First-principles data

[SG4] Sc2InYN4 [P2/m]: formation enthalpy = -1.33 eV atom⁻¹
[DFT (LDA)] Ta-W-Ru compound TaW3Ru2 [#35] (remark: doubtful: it includes the strain energy of another functional's geometry): formation enthalpy = 0.14 eV atom⁻¹
[DFT-r2SCAN] InGa6P7 [R3m]: lowest zone-center optical phonon frequency (negative if imaginary) = 42.02 cm-1
[r2SCAN+D3(BJ)] BiTeF [#156]: D_calc = 7.920 g cm⁻³, mean nearest-neighbor separation = 2.687 angstrom, cell length a = 4.202 angstrom, lattice parameter c = 4.876 angstrom, avg. NN distance at the Te site (3 neighbors) = 3.003 angstrom
[r2SCAN+D3(BJ)-ATM] SiGeS2Se2 [#1] (remark: doubtful: it includes the strain energy of another functional's geometry): GeSSe–SiSSe mixing energy (Cc endmembers as reference) = -4.374 meV/atom
[DFT-PBEsol] Ti-Pb compound TiPb [#63]: electronic density of states near the Fermi level (within about 0.2 eV) = 0.755 states/eV per atom, mean magnitude of the group velocity on the Fermi surface = 2.113 10⁵ m/s
[RPA@r2SCAN] Pt2S2SeTe [#156]: formation enthalpy = -0.37 eV atom⁻¹
[DFT-HSE06] CaScSeS [R3m]: Debye temperature from elastic constants = 434.7 K
[DFT-PBEsol] Lu2TeS [#160] (remark: without LO-TO splitting): maximum zone-center phonon frequency (no LO-TO splitting) = 314 cm-1
[DFT-PBEsol] Lu2CN2O2 [#164]: formation enthalpy = -2.22 eV atom⁻¹
[PET-OMat-S (machine-learned potential)] LaPtC2 (lanthanum platinum carbide) [#38]: lowest zone-center optical phonon frequency (negative if imaginary) = 111.5 cm-1
[TM] TiTaSi (titanium tantalum silicide) [#129]: calculated energy band gap = 0.00 eV
[HISS] Rb2InScS4 (rubidium indium scandium sulfide) [#164]: calculated energy band gap = 3.51 eV
[HSE12] GaAlS2Se [#8], (100) in-plane biaxial strain of -0.5%: calculated energy band gap = 3.35 eV
[PET-OMAD-S (machine-learned potential)] In4PAs2Sb [P-42m] (remark: without LO-TO splitting): maximum zone-center phonon frequency (no LO-TO splitting) = 286 cm-1
[DFT-PBEsol] BaZrAs2O8 [#147]: average electron effective mass = 0.60 mₑ